DFT results

1. Mg3Zn5S8 (Pm, #6): DFT (r2SCAN) cell length a 6.727 Å, b lattice parameter 3.876 Å, cell length c 12.68 Å, density 3.297 g/cm^3, mean nearest-neighbour distance 2.352 Å, ∠(a, c) of the conventional cell 90.00 °
2. CdZnSn2O6 (R3, #146): DFT-PBE cell length a 5.478 Å, cell length c 14.70 Å, density 6.665 g/cm^3, mean nearest-neighbour distance 2.088 Å, min. Cd–1NN distance 2.232 Å, longest Cd–X distance (X = first-shell neighbor) 2.502 Å